{"compound": "amorphous InGaZnO4 surface bearing 6.9 OH per square nanometre", "system": "etch step *In + *OH + HI(g) → *In-I + H2O(g) (HI turning OH into H2O, with its I going to In), in-plane supercell area: 1.16 nm2", "method": "r2SCAN+rVV10", "remark": "one patch of a glass that a learned potential made; the surface is metastable, as it has a lower form", "In-I distance of the newly formed bond in the product [Å]": 2.77}